{"formula": "clean (0001) surface of ruthenium", "case": "reaction [C4H7O]* + HfCp2Me2 → Me* + [C4H7O]Hf(C5H5)2Me* (HfCp2Me2 = bis(cyclopentadienyl)dimethylhafnium) at a full inhibitor layer of butanal (bound by butanal → C4H7O* + ½ H2; 3.8 per nm²), 1.57 nm² cell", "xc": "r2SCAN+rVV10", "Bader charge of the reacting Ru atom at the transition state [e]": 0.02, "Bader charge of the reacting O atom at the transition state [e]": -1.19, "Bader charge of the reacting Hf atom at the transition state [e]": 2.20, "Bader charge of the reacting C atom at the transition state [e]": -0.30}